Task: estimate the LAK result for a vanadium atom occupying a Ge lattice site in orthorhombic zinc germanium nitride (substitution level 1/8) (remark: doubtful: it includes the strain energy of another functional's geometry).
Answer: substitutional energy -1.34 eV

Q: What does MACE-MPA-0 (machine-learned potential) give for ordered NaCl0.8Br0.2 [C2/m, No. 12]?
A: The ΔE_f is -1.87 eV/atom.

Q: What does PET-OMat-S (machine-learned potential) give for Ga2AuLa [Cmcm, No. 63]?
A: The Voigt–Reuss–Hill shear modulus is 39.55 GPa, the VRH Young's modulus is 100.7 GPa, the Poisson's ratio (Voigt–Reuss–Hill average) is 0.274, the polycrystalline P-wave velocity is 3.711 km/s, the transverse sound velocity v_t of the polycrystalline aggregate is 2.072 km/s and the Θ_D (elastic) is 247.3 K.

Q: What does r²SCAN give for the (11-20) surface of SrPtZn [P63/mmc] (6.5 Å film) (remark: doubtful)?
A: The electronic density of states near the Fermi level (within about 0.2 eV) is 0.418 states/eV per atom.

Q: What does AM05 give for Co3GaAl3 [R-3m]?
A: The electronic density of states near the Fermi level (within about 0.4 eV) is 0.553 states/eV per atom, the spin polarisation of the electronic states near the Fermi level is 4.37 % and the largest atomic spin magnetic moment is 0.244 μB.

Task: estimate the r2SCAN+D3(BJ)+SOC result for a neutral missing Te atom (site 3 of 7) in Zn2Hg3Cd2Te7 [Cm, No. 8] (42-atom supercell, referenced to the pure elements) (remark: doubtful: it includes the strain energy of another functional's geometry).
Answer: defect formation energy 2.11 eV

Task: estimate the HSE result for a P atom occupying a S lattice site (6-fold site) in Nb3S4 [P6_3/m, No. 176] (substitution level 1/16).
Answer: electronic density of states near the Fermi level (within about 0.4 eV) 0.273 states/eV per atom

Task: estimate the r²SCAN result for ordered Ta0.75Nb0.25As0.5P0.5 [Cm, No. 8].
Answer: mean bond length at the Nb site for 6-fold coordination 2.579 Å and mean bond length at the Ta site for 6-fold coordination 2.578 Å

Q: What does PBEsol+DMFT give for PtNiCo8Pd2Cu4 [I4/mmm, No. 139]?
A: The largest paramagnetic-state d-shell local moment at long times is 1.353 μB, the max. d-shell μ_inst is 1.782 μB and the effective mass enhancement is 3.759.

Q: What does GGA-PBEsol give for ZrMn2Se4 [P-1, No. 2]?
A: The electronic density of states near the Fermi level (within about 0.4 eV) is 0.609 states/eV per atom, the spin polarisation of the electronic states near the Fermi level is 4.41 % and the largest atomic spin magnetic moment is 3.490 μB.

Q: What does HISS give for the (110) face of Ca2Ge3O8 [C2/m, No. 12] (d_slab = 10.3 Å)?
A: The theoretical energy gap is 5.78 eV.

Task: estimate the r2SCAN+rVV10 result for a neutral Pt-on-Ga antisite in GaNiPt2 [P4/mmm, No. 123] (periodic cell with 32 atoms).
Answer: electronic density of states near the Fermi level (within about 0.4 eV) 0.639 states/eV per atom, spin polarisation of the electronic states near the Fermi level -45.64 %, total magnetic moment per cell 8.271 μB and largest atomic spin magnetic moment 0.760 μB

Q: What does r2SCAN+rVV10 give for the (010) surface of Y2PdAuAl4 [Amm2] (4.3 Å film)?
A: The electronic density of states near the Fermi level (within about 0.2 eV) is 0.644 states/eV per atom.

Task: estimate the HSE result for the (100) face of SnNiRhLaSb [P4/nmm, No. 129] (d_slab = 8.8 Å) (remark: doubtful).
Answer: electronic density of states near the Fermi level (within about 0.2 eV) 0.325 states/eV per atom

Q: What does r²SCAN give for the (100) face of magnesium titanate [P-1, No. 2] (d_slab = 10.0 Å)?
A: The E_vac − E_CBM is 1.82 eV.

Task: estimate the rev-vdW-DF2 result for BiCaSe2F [P4/nmm, No. 129].
Answer: theoretical energy gap 0.72 eV